LAK ΔSCF on r2SCAN geometries gives an O atom (neighbours Ga at 1.86 Å (which has 4 O), In at 2.13 Å (5 O), In at 2.24 Å (5 O), In at 2.25 Å (5 O); 2.49 Å from the defect) at an O vacancy holding two H (charge 0; as two H on metals; the missing O was bonded to 2 In and 1 Ga; nearest metals Ga at 1.7 Å, In at 2.0 Å, In at 2.4 Å, Ga at 3.3 Å and Zn at 3.8 Å) in amorphous InGaZnO4 of low density (4.75 g/cm³) (remark: not checked against measurements; a learned potential made the glass) an O 1s binding energy relative to the average for oxygen in the defect-free film of -0.01 eV.
transition-state theory on RPBE//r2SCAN+rVV10 predicts that the etch step (*O)SiF3 + CH2F2(g) → *OCH2F + SiF4(g) (CH2F2 breaking the last Si-O back bond; once the site has reacted with 2 HF) on α-cristobalite SiO2(101) with 4.9 single silanols per nm² (1.63 nm² cell) (remark: r2SCAN+rVV10 missed its lab check on barriers) has a log10(r/s⁻¹) for barrier crossing per vacant site from the gas at 1 Torr and 25 °C of -56.7, a log10(r/s⁻¹) for barrier crossing per vacant site from the gas at 1 Torr and 250 °C of -32.4 and a log10(r/s⁻¹) for barrier crossing per vacant site from the gas at 1 Torr and 600 °C of -19.2.